Simulation summary

At the r2SCAN meta-GGA level, cleavage through a sheet of interstitial H in the (100) plane of Ga2O3 (C2/m) (β-gallia-type structure, axes b < c < a, β = 104°, 11.29 H per nm² or 2 per primitive cell of the plane, neutral cell, cut between atomic planes 1.83 Å apart, with O outermost on both sides) (remark: not checked against measurements; the guests' form in the crystal is probably only metastable) shows a W_sep(with H) − W_sep(pure) per H atom for rigid cleavage of -0.36 eV, an ideal cleavage strength (rigid separation) of 9.94 GPa and a change in peak cohesive stress (σ_max − σ_max,pure)/σ_max,pure of -38.1 %. According to r2SCAN meta-GGA, (111) cleavage through a layer of interstitial H in metallic rhodium (Fm-3m) (H coverage 5.33 atoms nm⁻² or 1 per 3 primitive 1×1 cells, no net cell charge, cleavage through a 2.19 Å interlayer gap) (remark: not checked against measurements; r2SCAN probably overstates the clean faces' magnetism) has a W_sep(with H) − W_sep(pure) per H atom for rigid cleavage of -0.74 eV, an ideal cleavage strength (rigid separation) of 31.0 GPa and a change in peak cohesive stress (σ_max − σ_max,pure)/σ_max,pure of -10.7 %.